Compound & System & Functional & Remark & Result \\
\hline
amorphous In-Ga-Zn oxide (In:Ga:Zn = 3:1:1) & In atom (neighbours O at 2.10, 2.11, 2.12, 2.17 and 2.27 Å; nearest metal Ga at 2.85 Å; 2.8 Å from the defect) at interstitial H (charge +1; as a hydroxyl; nearest metals Zn at 2.4 Å, In at 2.6 Å, In at 2.7 Å, In at 2.8 Å and In at 3.4 Å) & LAK on r2SCAN geometries & such values missed their lab check, which had only other elements; a learned potential made the glass & QCC C_Q for In-115 379 MHz; electric field gradient asymmetry parameter 0.20 \\
amorphous In-Ga oxide (In:Ga = 2:1) & In atom (bonded to 6 O; 3.74 Å from the defect) at interstitial H (charge -1; as H on metal; nearest metals Ga at 1.7 Å, In at 1.9 Å, Ga at 3.0 Å, In at 3.2 Å and In at 3.4 Å) & r2SCAN meta-GGA & such values missed their lab check, which had only other elements; a learned potential made the glass; the structure isn't a minimum in HSE06; usually not the lowest form at this charge; the sign means little, as η is near 1 & QCC C_Q for In-115 -228 MHz; electric field gradient asymmetry parameter 0.90 \\
a-InGaZnO (In:Ga:Zn = 2:1:2) & In atom (bonded to 5 O and 1 H; to 5 O without the defect; 2.15 Å from the defect) at an O vacancy with one H 3.5 Å away (charge -1; as H on metal; the missing O was bonded to 1 In, 1 Ga and 1 Zn; the metals nearest to the vacant site are Zn at 1.7 Å, In at 1.9 Å, In at 2.4 Å, Zn at 3.3 Å and In at 3.4 Å) & r2SCAN meta-GGA & such values missed their lab check, which had only other elements; a learned potential made the glass; it may ionize in a larger cell; metals trap two of the electrons, and in HSE06 such forms are almost never as stable as charge +1 & QCC C_Q for In-115 -230 MHz; electric field gradient asymmetry parameter 0.38 \\
a-InGaZnO (In:Ga:Zn = 3:2:1) & In atom (bonded to 5 O at 2.09 to 2.17 Å), melt-quench model no. 7, without defects & r2SCAN with semicore states & such values missed their lab check, which had only other elements; a learned potential made the glass & QCC C_Q for In-115 323 MHz \\
a-InZnO (In:Zn = 1:2) & In atom (bonded to 6 O; 3.81 Å from the defect) at interstitial H (charge -1; as H on metal; nearest metals Zn at 1.6 Å, In at 1.8 Å, Zn at 2.4 Å, Zn at 2.9 Å and Zn at 3.1 Å) & LAK on r2SCAN geometries & such values missed their lab check, which had only other elements; a learned potential made the glass; usually not the lowest form at this charge & QCC C_Q for In-115 227 MHz \\
a-InGaZnO (In:Ga:Zn = 2:3:1) & In atom (bonded to 5 O; to 6 O without the defect; 2.36 Å from the defect) at an O vacancy holding one H (charge -1; as H on metal; the missing O was bonded to 2 In and 1 Ga; nearest metals In at 1.6 Å, Ga at 2.4 Å, In at 2.4 Å, Ga at 2.8 Å and Zn at 3.1 Å) & r2SCAN meta-GGA & such values missed their lab check, which had only other elements; a learned potential made the glass; metals trap two of the electrons, and in HSE06 such forms are almost never as stable as charge +1 & QCC C_Q for In-115 208 MHz; electric field gradient asymmetry parameter 0.56 \\
a-InZnO (In:Zn = 2:1) & In atom (bonded to 6 O; to 5 O without the defect; 3.24 Å from the defect) at interstitial H (charge -1; as a hydroxyl; nearest metals Zn at 2.4 Å, In at 2.6 Å, In at 2.7 Å, Zn at 2.8 Å and In at 2.9 Å) & r2SCAN meta-GGA & such values missed their lab check, which had only other elements; a learned potential made the glass; it may ionize in a larger cell; metals trap two of the electrons, and in HSE06 such forms are almost never as stable as charge +1; includes a lasting rearrangement of the glass & QCC C_Q for In-115 285 MHz; electric field gradient asymmetry parameter 0.46 \\
underdense amorphous InGaZnO4 of density 5.53 g/cm³ & In atom (with a share of the trapped electrons; neighbours O at 2.17, 2.22 and 2.22 Å; nearest metal Zn at 3.07 Å; 1.48 Å from the defect) at an O vacancy with one H 2.6 Å away (charge -1; as H on metal; the missing O was bonded to 2 In and 1 Zn; the metals nearest to the vacant site are In at 1.5 Å, In at 1.9 Å, Zn at 3.3 Å, Zn at 3.4 Å and Zn at 3.5 Å) & HSE06 on r2SCAN geometries & such values missed their lab check, which had only other elements; a learned potential made the glass; the structure isn't a minimum in HSE06; metals trap two of the electrons, and in HSE06 such forms are almost never as stable as charge +1 & QCC C_Q for In-115 -348 MHz; electric field gradient asymmetry parameter 0.21 \\
a-InGaZnO (In:Ga:Zn = 4:1:1) & In atom (neighbours O at 2.12, 2.15, 2.18, 2.21 and 2.22 Å; H at 1.80 Å; nearest metal In at 3.00 Å; 1.8 Å from the defect) at an O vacancy with one H 4.0 Å away (charge -1; as H on metal; the missing O was bonded to 4 In; the metals nearest to the vacant site are In at 1.7 Å, In at 1.9 Å, In at 2.0 Å, Zn at 3.7 Å and Ga at 3.8 Å) & HSE06 on r2SCAN geometries & such values missed their lab check, which had only other elements; a learned potential made the glass; metals trap two of the electrons, and in HSE06 such forms are almost never as stable as charge +1 & QCC C_Q for In-115 -167 MHz; electric field gradient asymmetry parameter 0.23 \\
a-InZnO (In:Zn = 5:1) & In atom (bonded to 5 O; to 6 O without the defect; 3.55 Å from the defect) at an O vacancy (charge +2; the missing O was bonded to 3 In and 1 Zn; nearest metals In at 2.2 Å, In at 2.3 Å, Zn at 2.7 Å, In at 2.7 Å and In at 3.4 Å) & LAK on r2SCAN geometries & such values missed their lab check, which had only other elements; a learned potential made the glass; the sign means little, as η is near 1 & QCC C_Q for In-115 -273 MHz \\
a-InGaO (In:Ga = 1:5) & In atom (bonded to 6 O at 2.10 to 2.43 Å), melt-quench model no. 7, without defects & r2SCAN with semicore states & such values missed their lab check, which had only other elements; a learned potential made the glass & QCC C_Q for In-115 222 MHz \\
a-InZnO (In:Zn = 1:5) & In atom (bonded to 5 O; 2.94 Å from the defect) at an O vacancy (charge +2; the missing O was bonded to 2 In and 2 Zn; nearest metals Zn at 2.3 Å, Zn at 2.4 Å, In at 2.4 Å, In at 2.7 Å and Zn at 2.9 Å) & r2SCAN meta-GGA & such values missed their lab check, which had only other elements; a learned potential made the glass & QCC C_Q for In-115 292 MHz; electric field gradient asymmetry parameter 0.84 \\
a-InGaO (In:Ga = 3:1) & In atom (bonded to 5 O; 3.55 Å from the defect) at interstitial H (charge -1; as a hydroxyl; nearest metals In at 2.6 Å, In at 2.6 Å, In at 2.9 Å, In at 3.2 Å and In at 3.5 Å) & HSE06 on r2SCAN geometries & such values missed their lab check, which had only other elements; a learned potential made the glass; metals trap two of the electrons, and in HSE06 such forms are almost never as stable as charge +1; the sign means little, as η is near 1 & QCC C_Q for In-115 293 MHz \\
a-InZnO (In:Zn = 1:3) & In atom (bonded to 5 O; 2.58 Å from the defect) at an O vacancy (charge +2; the missing O was bonded to 2 In and 2 Zn; nearest metals Zn at 2.3 Å, Zn at 2.4 Å, In at 2.5 Å, In at 2.6 Å and Zn at 2.9 Å) & HSE06 on r2SCAN geometries & such values missed their lab check, which had only other elements; a learned potential made the glass & QCC C_Q for In-115 -289 MHz \\
amorphous In-Ga-Zn oxide (In:Ga:Zn = 4:2:3) & In atom (bonded to 5 O; 3.19 Å from the defect) at an O vacancy with one H 2.8 Å away (charge -1; as H on metal; the missing O was bonded to 3 In; the metals nearest to the vacant site are In at 1.9 Å, In at 2.0 Å, In at 2.5 Å, In at 3.1 Å and In at 3.2 Å) & HSE06 on r2SCAN geometries & such values missed their lab check, which had only other elements; a learned potential made the glass; metals trap two of the electrons, and in HSE06 such forms are almost never as stable as charge +1 & QCC C_Q for In-115 91 MHz \\
amorphous In-Ga oxide (In:Ga = 1:1) & In atom (with a share of the trapped electrons; neighbours O at 2.11, 2.13 and 2.18 Å; nearest metal Ga at 2.75 Å; 1.49 Å from the defect) at an O vacancy (charge 0; the missing O was bonded to 1 In and 2 Ga; nearest metals In at 1.5 Å, Ga at 1.8 Å, Ga at 2.5 Å, Ga at 3.0 Å and Ga at 3.6 Å) & HSE06 on r2SCAN geometries & such values missed their lab check, which had only other elements; a learned potential made the glass & QCC C_Q for In-115 164 MHz; electric field gradient asymmetry parameter 0.75 \\
a-InGaZnO (In:Ga:Zn = 3:1:2) & In atom (bonded to 5 O; 3.41 Å from the defect) at interstitial H (charge +1; as a hydroxyl; nearest metals In at 2.5 Å, Ga at 2.5 Å, In at 2.6 Å, In at 2.7 Å and Zn at 2.8 Å) & LAK on r2SCAN geometries & such values missed their lab check, which had only other elements; a learned potential made the glass & QCC C_Q for In-115 204 MHz \\
a-InGaZnO (In:Ga:Zn = 2:1:3) & In atom (bonded to 5 O; to 6 O without the defect; 2.36 Å from the defect) at an O vacancy (charge +2; the missing O was bonded to 1 In, 1 Ga and 2 Zn; nearest metals Zn at 2.1 Å, Zn at 2.3 Å, In at 2.4 Å, Ga at 2.4 Å and Zn at 3.3 Å) & r2SCAN meta-GGA & such values missed their lab check, which had only other elements; a learned potential made the glass & QCC C_Q for In-115 225 MHz; electric field gradient asymmetry parameter 0.64 \\
a-InGaO (In:Ga = 1:2) & In atom (bonded to 5 O at 2.06 to 2.19 Å), melt-quench model no. 5, without defects & r2SCAN with semicore states & such values missed their lab check, which had only other elements; a learned potential made the glass & QCC C_Q for In-115 -184 MHz \\
a-InGaZnO (In:Ga:Zn = 1:4:1) & In atom (bonded to 5 O; 3.00 Å from the defect) at interstitial H (charge -1; as H on metal; nearest metals In at 1.8 Å, In at 3.0 Å, Ga at 3.1 Å, Ga at 3.2 Å and Ga at 3.2 Å) & LAK on r2SCAN geometries & such values missed their lab check, which had only other elements; a learned potential made the glass; usually not the lowest form at this charge; includes a lasting rearrangement of the glass & QCC C_Q for In-115 291 MHz \\
amorphous In-Zn oxide (In:Zn = 1:1) & In atom (bonded to 6 O; 2.72 Å from the defect) at an O vacancy holding two H (charge +2; as one H on metal and a hydroxyl; the missing O was bonded to 3 In and 1 Zn; nearest metals Zn at 1.8 Å, In at 2.2 Å, In at 2.3 Å, In at 2.8 Å and In at 3.0 Å) & LAK on r2SCAN geometries & such values missed their lab check, which had only other elements; a learned potential made the glass & QCC C_Q for In-115 -170 MHz \\
a-InGaZnO (In:Ga:Zn = 1:2:1) & In atom (bonded to 4 O; to 5 O without the defect; 2.09 Å from the defect) at an O vacancy (charge +2; the missing O was bonded to 1 In, 1 Ga and 1 Zn; nearest metals In at 2.1 Å, Zn at 2.3 Å, Ga at 2.6 Å, Ga at 3.7 Å and Ga at 3.9 Å) & HSE06 on r2SCAN geometries & such values missed their lab check, which had only other elements; a learned potential made the glass; the sign means little, as η is near 1 & QCC C_Q for In-115 -363 MHz \\
amorphous In2O3 & In atom (bonded to 6 O at 2.06 to 2.51 Å), defect-free, quenched sample 6 & r2SCAN with semicore states & such values missed their lab check, which had only other elements; a learned potential made the glass; the sign means little, as η is near 1 & QCC C_Q for In-115 267 MHz \\
a-InGaZnO (In:Ga:Zn = 10:1:1) & In atom (bonded to 6 O at 2.07 to 2.39 Å), melt-quench model no. 5, without defects & LAK on r2SCAN geometries & such values missed their lab check, which had only other elements; a learned potential made the glass & QCC C_Q for In-115 -129 MHz \\